Computed values

The nitrogen–chlorine complex (N_{O}–Cl_{O}) in alpha-alumina (charge +1, spin 1/2, about C1 symmetry, nucleus: O with 4 Al at 1.87 to 1.97 Å, 2.81 Å from the atom with the most spin) was studied in r2SCAN on HSE06 geometries, where its C_Q(¹⁷O) equals 2.32 MHz and its spin-up minus spin-down electron count in the atom's Voronoi cell equals 0.015 electrons. Within r2SCAN on HSE06 geometries, C on O's site next to Ge on Zr's site in monoclinic ZrO2 (space group P21/c) (charge -1, spin 1/2, on the O site with 4 Zr at a mean 2.21 Å, about C1 symmetry, nucleus: O with 3 Zr at 2.05 to 2.17 Å, 3.09 Å from the atom with the most spin) (remark: this charge is never the stable one) is found to have a C_Q(¹⁷O) of -0.63 MHz and a spin-up minus spin-down electron count in the atom's Voronoi cell of 0.025 electrons. The tantalum–calcium complex (Ta_{Hf}–Ca_{Hf}) in monoclinic hafnium oxide (space group P21/c) (charge -2, spin 1/2, about C1 symmetry, nucleus: O with 1 Ta at 2.04 Å and 2 Hf at 2.06 to 2.12 Å, 2.04 Å from the atom with the most spin) was studied in DFT-HSE06 (remark: the sign means little, as η is near 1), where its C_Q(¹⁷O) equals -1.71 MHz and its nuclear quadrupole coupling asymmetry η equals 0.95.